[r2SCAN] V3Ni4P4 [Pm]: density of electronic states at ε_F = 0.33 per eV per atom
[r2SCAN] Ca2Cu3AgP4 [P-4m2]: density of electronic states at ε_F = 0.34 per eV per atom
[r2SCAN] Zr2IrAs [P21/m]: density of electronic states at ε_F = 0.57 per eV per atom
[r2SCAN] TaW3 [R-3m]: density of electronic states at ε_F = 0.32 per eV per atom
[r2SCAN] Sc2HfNi4Si4 [Immm]: density of electronic states at ε_F = 0.59 per eV per atom
[r2SCAN] Sr3Zn2Ga4 [C2/m]: density of electronic states at ε_F = 0.60 per eV per atom
[r2SCAN] BaRh3P2 [C2/m]: density of electronic states at ε_F = 0.49 per eV per atom
[r2SCAN] LaScIr2Ga2 [P-3m1]: density of electronic states at ε_F = 0.74 per eV per atom